Calculated properties

According to HSE06, LiSrF3 (Pm-3m) has a calculated minimum direct band gap of 9.57 eV.